rev-vdW-DF2 run on Ti(C6H6)2(ads) on C54-TiSi2(111) (Si-term., 5.5 I/nm² preadsorbed), cell cross-section 1.82 nm^2 finished: longest Ti-C bond length within the adsorbate = 2.48 Å, longest C-C bond length within the adsorbate = 1.43 Å